{"compound": "LiSbS2", "space_group": "No. 123", "method": "MACE-MPA-0 (machine-learned potential)", "mean atomic volume [Å³ per atom]": 20}
{"compound": "cubic InN", "system": "+3% (111) biaxial strain, out-of-plane dimension fixed", "method": "r2SCAN", "strain energy per atom [meV atom⁻¹]": 26.61, "half-trace of the in-plane stress tensor (compression negative) [GPa]": 8.754}
{"compound": "CdZrN2", "space_group": "R-3m", "method": "PBE", "remark": "doubtful", "hole effective mass m_h* harmonically averaged over directions [m₀]": 0.622}
{"compound": "MoSiAs", "space_group": "No. 129", "method": "PET-OMAD-S (machine-learned potential)", "K_0 [GPa]": 161}